Simulation summary

formula; symmetry; system; functional; remark; result
Cu2 S2 Se1 Sn1; Cmc21; -; HSE06; -; "theoretical minimum direct energy gap 0.59 eV; theoretical band gap in the presence of spin-orbit coupling 0.59 eV"
Fe1 Mg4 O5; Cm; ion: O, by: vacancy, directions: 1; r2SCAN+U (on a learned potential's structures, which DFT didn't relax again where its forces were small, with any size correction from that potential's own relaxations); here with no correction for the supercell's size; O vacancy migration barrier along the lowest-energy path 3.92 eV
Mg2Cd2TeSe3; C2; interstitial H; r2SCAN+rVV10, against HSE06's band edges; -; "deepest defect transition level, from the nearer of the VBM and CBM 0.90 eV; donor transition level below the conduction band minimum 0.90 eV; E_A − E_V 1.48 eV; E_f(H_i⁺, E_F = E_VBM) 0.51 eV"
Ag1 Ge1 In1 S4; I-4; -; PBEsol with ACBN0's U's; -; average p-shell U value of the most electronegative anion from the ACBN0 functional 2.9 eV